Simulation summary

[HSE] monoclinic HfO2, substitutional Ru on the Hf site, N↑ − N↓ equivalent to 2 μB at q = +2 and 3 μB at q = +1 (remark: a lower electronic state was found; the host also self-traps holes; such energies were too low in their lab check): E_abs for hole photoemission to the valence band from q = +2 (vertical) = 1.95 eV